[DD-r2SCAN] beta-gallia in C2/m, monoclinic, zinc substitutional on gallium adjacent to a tin substitutional on gallium (ZnGa–SnGa), lowest-energy configuration for each charge state (remark: the pair may not be bound; the supercell may bias an open shell's anisotropy; not checked against measurements): sensitivity of the defect formation energy to biaxial tensile strain in the (001) plane, charge state +2, electron chemical potential at the VBM = -213 meV/%, dE_f/dε (uniaxial stress ∥ [100], tensile ε > 0, q = +2, EF = E_VBM) = -57 meV/%
[HSE06] alpha-quartz silicon(IV) oxide in P3_221, trigonal, tin substitutional on silicon adjacent to a sulfur substitutional on oxygen (SnSi–SO), lowest-energy configuration for each charge state (remark: the supercell may bias an open shell's anisotropy; not checked against measurements): sensitivity of the defect formation energy to biaxial tensile strain in the (001) plane, charge state +1, electron chemical potential at the VBM = -87 meV/%, minimum ∂E_form/∂ε over orientations, uniaxial tension along [100] with lateral relaxation, charge state +1, Fermi level at Ev = -81 meV/%, max ∂E_form/∂ε for [100] uniaxial stress, tension positive, maximum taken over orientations, charge state q = +1, εF = VBM = 7 meV/%
[r²SCAN] monoclinic hafnium dioxide in P2_1/c, monoclinic, tungsten substitutional on hafnium adjacent to a strontium substitutional on hafnium (WHf–SrHf), lowest-energy configuration for each charge state (remark: the supercell may bias an open shell's anisotropy; not checked against measurements): sensitivity of the defect formation energy to biaxial tensile strain in the (001) plane, charge state -2, electron chemical potential at the VBM = -256 meV/%, dE_f/dε (uniaxial stress ∥ [100], tensile ε > 0, q = -2, EF = E_VBM) = -156 meV/%
[HSE06] monoclinic ZrO2 in P21/c, N on O's site next to N on O's site, in its lowest form at each charge (remark: the supercell may bias an open shell's anisotropy; not checked against measurements): sensitivity of the defect formation energy to biaxial tensile strain in the (001) plane, charge state +3, electron chemical potential at the VBM = 10 meV/%, dE_f/dε (uniaxial stress ∥ [100], tensile ε > 0, q = +3, EF = E_VBM) = 33 meV/%